We ran r²SCAN on K2Ni2ZrS4 (P-1) and found that its electron DOS effective mass is 0.74 m_0, its 300 K effective density of conduction-band states N_C is 1.6e+19 cm⁻³, its energy offset of the next same-spin conduction band is 0.18 eV, its m_h* is 0.79 m_0, its hole DOS effective mass is 2.4 m_0 and its valence-band effective DOS at 300 K is 9.5e+19 cm⁻³.
When C14H10Cl3NO4 (C2) is calculated with r2SCAN+rVV10 shifted to the HSE06 gap, the principal refractive index at 589 nm (12° from a) is 1.58, the n_b(589 nm) is 1.89 and the index of refraction at 589 nm for light polarized 31° from the c-axis is 1.98.